Computed values

- Sc2O2Se in No. 139: PBEsol0 calculated energy band gap 2.61 eV
- SnGeO4 in No. 30, Sn_Ge^0, 24-atom supercell, referenced to the pure elements: PBE (remark: doubtful: it includes the strain energy of another functional's geometry) defect formation enthalpy ΔH_f 0.55 eV